Crystal  Symmetry  Case  Functional  Remark  Result  measured
orthorhombic calcium palladium oxide (CaPdO3)  Cmcm  -  r²SCAN  -  lattice constant a 3.102 Å; b-axis length 9.844 Å; lattice parameter c 7.384 Å; volumetric mass density 5.730 g/cm3; mean NN distance 2.072 Å; average nearest-neighbor distance around Ca (CN = 8) 2.427 Å  -
tetragonal zirconium vanadium manganese germanide (Zr2VMnGe2)  P-4m2  -  r²SCAN  doubtful  lattice constant a 3.774 Å; lattice parameter c 7.208 Å  -
orthorhombic CaAuBi intermetallic  Cmc2_1  cadmium dopant on a gold site (Cd_Au), site fraction 1/8  r²SCAN  doubtful: the cells may differ in a second way, such as a distortion that only some of them made, so their differences needn't come from the stated change  lattice constant a 4.778 Å; b-axis length 8.328 Å; lattice parameter c 8.227 Å; relative variation of the volume per atom 4.138 %  -
monoclinic Pt5PdCu6 intermetallic  P2/m  -  r²SCAN  -  lattice constant a 4.497 Å; b-axis length 5.490 Å; lattice parameter c 6.557 Å; volumetric mass density 15.06 g/cm3; mean NN distance 2.625 Å; conventional unit cell angle β 94.75 deg  -
trigonal tantalum cadmium selenide (Ta5CdSe12)  P31m  distant dopant pair  rVV10  -  lattice constant a 6.228 Å; lattice parameter c 25.84 Å; closest separation of the Cd atom pair 10.27 Å  -
δ-Al3Pd2  P-3m1  tungsten dopant on an aluminum site (W_Al) (6-fold site), 3.7% W-doped  r²SCAN  -  lattice constant a 4.233 Å; lattice parameter c 5.155 Å; mean dopant-site bond length (CN = 6) 2.603 Å; relative variation of the volume per atom 0.672 %  -
orthorhombic bismuth indium telluride (Bi3InTe6)  Cmc2_1  tin dopant on a bismuth site (Sn_Bi) (site 1 of 2), site fraction 1/12  r²SCAN  -  lattice constant a 12.61 Å; b-axis length 15.89 Å; lattice parameter c 7.362 Å; mean dopant-site bond length (CN = 7) 3.277 Å; relative variation of the volume per atom 0.819 %  -
trigonal potassium silver zirconium fluoride (KAgZrF6)  P312  -  HSE06  -  lattice constant a 6.112 Å; lattice parameter c 5.361 Å  -
tetragonal Mn2IrGa intermetallic  P4/mmm  -  PBEsol  not the ground state  lattice constant a 3.660 Å; lattice parameter c 3.828 Å  -
tetragonal beryllium silver iodide (BeAg2I4)  I-42m  bromine dopant on an iodine site (Br_I), 12.5% Br-doped  HSE06  -  lattice constant a 6.577 Å; lattice parameter c 11.54 Å; avg. dopant–NN distance 2.167 Å; relative variation of the volume per atom -1.827 %  -
trigonal hafnium zirconium molybdenum nitride (HfZr4MoN6)  P3m1  tantalum dopant on a zirconium site (Ta_Zr) (site 1 of 4), site fraction 1/16  r²SCAN  -  lattice constant a 3.132 Å; lattice parameter c 16.40 Å; mean dopant-site bond length (CN = 6) 2.193 Å; relative variation of the volume per atom 0.041 %  -
MgRuGa intermetallic  -  (110) surface slab, thickness: approx. 14 Å  PBEsol  -  lattice constant a 4.494 Å; b-axis length 9.029 Å; mean NN distance 2.568 Å; out-of-plane distance between the outermost atoms 11.39 Å  -
BaGa4Al3  P4/mmm  Sn substituting for Al (8-fold site), 1 in 12  r²SCAN  -  lattice constant a 4.769 Å; lattice parameter c 7.749 Å; mean dopant-site bond length (CN = 8) 2.828 Å; relative variation of the volume per atom 2.147 %  -
trigonal Zn5Cd3S4Se4  P3m1  -  r²SCAN  -  lattice constant a 4.014 Å; lattice parameter c 26.65 Å  -
IrO2  Pa-3  Si substituting for O, 1 in 32  r²SCAN  -  lattice constant a 4.919 Å; mean dopant-site bond length (CN = 3) 2.054 Å; relative variation of the volume per atom 2.307 %  -
wurtzite boron phosphide  P6_3mc  tin dopant on a boron site (Sn_B), 4.17% Sn-doped  r²SCAN  -  lattice constant a 3.237 Å; lattice parameter c 5.344 Å; mean dopant-site bond length (CN = 4) 2.356 Å; relative variation of the volume per atom 3.871 %  -
monoclinic cadmium tin zinc oxide (CdSn2ZnO4)  Pm  phosphorus dopant on an oxygen site (P_O) (next to 1 Cd and 3 Sn), site fraction 1/16  r²SCAN+D3(BJ)  -  lattice constant a 4.726 Å; b-axis length 3.359 Å; lattice parameter c 7.864 Å; mean dopant-site bond length (CN = 4) 2.624 Å; relative variation of the volume per atom 3.104 %  -
tetragonal Ti5Mn4Ru intermetallic  P4/mmm  -  r²SCAN  doubtful  lattice constant a 3.031 Å; lattice parameter c 15.14 Å; volumetric mass density 6.691 g/cm3; mean NN distance 2.614 Å; average nearest-neighbor distance around Ru (CN = 8) 2.640 Å  -
rhombohedral actinium gallium fluoride (AcGaF6)  R-3m  -  HSE06  -  lattice constant a 7.161 Å; lattice parameter c 6.960 Å  -
hexagonal gallium(III) oxide (Ga2O3)  P6_3/mmc  -  r²SCAN  -  lattice constant a 3.156 Å; lattice parameter c 11.90 Å  -
Sr2Pt6BSb  R-3m  P substituting for B, 1 in 4  r²SCAN  -  lattice constant a 6.024 Å; lattice parameter c 18.98 Å; mean dopant-site bond length (CN = 6) 2.296 Å; relative variation of the volume per atom 2.859 %  -
γ-indium monoselenide  -  -  r²SCAN+rVV10  -  lattice constant a 4.019 Å; lattice parameter c 25.25 Å  a = 4.015 Å (rhombohedral)
lanthanum cobalt palladium phosphide (LaCoPdP2)  -  (110) surface slab, film thickness ca. 8 Å, Miller indices {100} referred to the underlying tetragonal lattice  PBEsol  -  lattice constant a 4.104 Å; b-axis length 9.342 Å; mean NN distance 2.415 Å; out-of-plane distance between the outermost atoms 6.358 Å  -
tetragonal Pd3AuZn4 intermetallic  P4/mmm  mercury dopant on a gold site (Hg_Au), site fraction 1/4  r²SCAN  -  lattice constant a 2.938 Å; lattice parameter c 13.45 Å; mean dopant-site bond length (CN = 12) 2.873 Å; relative variation of the volume per atom 0.959 %  -
cubic Nb6RhAu intermetallic  Pm-3  hafnium dopant on a niobium site (Hf_Nb), site fraction 1/24  r²SCAN  -  lattice constant a 5.191 Å; mean dopant-site bond length (CN = 14) 3.033 Å; relative variation of the volume per atom 0.520 %  -
rock-salt KBr  Fm-3m  -  r²SCAN  -  lattice constant a 6.609 Å  a = 6.597 Å (rock salt)
MgO2  Pa-3  Be substituting for O, 3.12% Be  HSE06  -  lattice constant a 4.870 Å; avg. dopant–NN distance 1.379 Å; relative variation of the volume per atom 2.257 %  -
orthorhombic hafnium tantalum tungsten silicide (HfTaW2Si2)  Fmm2  -  r²SCAN  -  lattice constant a 5.057 Å; b-axis length 8.725 Å; lattice parameter c 8.492 Å; volumetric mass density 13.89 g/cm3; mean NN distance 2.580 Å; smallest interatomic separation 2.528 Å  -
orthorhombic Al2GaPdIr2Ta3  Amm2  -  r²SCAN  -  lattice constant a 2.910 Å; b-axis length 12.92 Å; lattice parameter c 7.479 Å; volumetric mass density 13.67 g/cm3; mean NN distance 2.663 Å; average nearest-neighbor distance around Al (CN = 12) 2.826 Å  -
hexagonal In2SeS  P6_3mc  tin dopant on an indium site (Sn_In) (site 1 of 4), site fraction 1/24  r²SCAN+D3(BJ)  -  lattice constant a 3.957 Å; lattice parameter c 33.21 Å; mean dopant-site bond length (CN = 4) 2.773 Å; relative variation of the volume per atom 0.561 %  -
RhNi2Si3  P4/mmm  -  r²SCAN  -  lattice constant a 2.843 Å; lattice parameter c 8.604 Å; volumetric mass density 7.274 g/cm3; mean NN distance 2.448 Å; average nearest-neighbor distance around Rh (CN = 8) 2.548 Å  -
rhombohedral hafnium niobium titanium carbide (Hf2Nb2TiC5)  R3m  tungsten dopant on a titanium site (W_Ti), site fraction 1/4  r²SCAN  -  lattice constant a 3.191 Å; lattice parameter c 39.07 Å; mean dopant-site bond length (CN = 6) 2.203 Å; relative variation of the volume per atom -0.116 %  -